rock-salt TiC [Fm-3m] by r²SCANh -> bulk modulus 272 GPa; vs expt.: bulk modulus 242.2 GPa (NaCl structure, from elastic constants)